{"compound": "AgZn2InTe4", "space_group": "I-42m", "method": "PBEsol, with HSE06's band energies", "weighted hole mobility μ(m*_DOS/me)^(3/2) [cm²/(V s)]": 53, "μh ⊥ c (tetragonal, trigonal or hexagonal) [cm²/(V s)]": 230}
{"compound": "chalcopyrite MgGeAs2", "method": "PBEsol, with HSE06's band energies", "weighted hole mobility μ(m*_DOS/me)^(3/2) [cm²/(V s)]": 110, "μh ⊥ c (tetragonal, trigonal or hexagonal) [cm²/(V s)]": 400}
{"compound": "CdGeO3 ilmenite", "space_group": "R-3", "method": "PBEsol, with HSE06's band energies", "weighted hole mobility μ(m*_DOS/me)^(3/2) [cm²/(V s)]": 150, "μh ⊥ c (tetragonal, trigonal or hexagonal) [cm²/(V s)]": 3}
{"compound": "CaTiF6", "space_group": "Fm-3m", "method": "PBEsol, with HSE06's band energies", "weighted hole mobility μ(m*_DOS/me)^(3/2) [cm²/(V s)]": 39, "μh ⊥ c (tetragonal, trigonal or hexagonal) [cm²/(V s)]": 1}
{"compound": "hexagonal RbSnP", "space_group": "P6_3mc", "method": "PBEsol, with HSE06's band energies", "weighted hole mobility μ(m*_DOS/me)^(3/2) [cm²/(V s)]": 73, "μh ⊥ c (tetragonal, trigonal or hexagonal) [cm²/(V s)]": 38}
{"compound": "Mg2Al2Se3S2", "space_group": "P-3m1", "method": "PBEsol, with HSE06's band energies", "weighted hole mobility μ(m*_DOS/me)^(3/2) [cm²/(V s)]": 27, "basal-plane μp [cm²/(V s)]": 37}
{"compound": "hexagonal AlS", "space_group": "P6_3/mmc", "method": "PBEsol, with HSE06's band energies", "weighted hole mobility μ(m*_DOS/me)^(3/2) [cm²/(V s)]": 170, "μh ⊥ c (tetragonal, trigonal or hexagonal) [cm²/(V s)]": 4}
{"compound": "tetragonal ZnBeTe2", "space_group": "P-4m2", "method": "PBEsol, with HSE06's band energies", "weighted hole mobility μ(m*_DOS/me)^(3/2) [cm²/(V s)]": 57, "μh ⊥ c (tetragonal, trigonal or hexagonal) [cm²/(V s)]": 310}